First-principles data

Ti2V2Mn (I4/mmm), (110) surface, 4.3 Å film
functional: PBEsol+DMFT
largest lasting moment of a d shell in the paramagnet: 2.244 μB
largest instantaneous moment of a d shell: 2.881 μB

SnAgMn$_{2}$Se$_{4}$ (I$\bar{4}$2m), substitutional Pb on the Sn site (Pb$_\text{Sn}$), 1 of 4 replaced
functional: PBEsol+DMFT
largest lasting moment of a d shell in the paramagnet: 4.315 μB
largest instantaneous moment of a d shell: 4.373 μB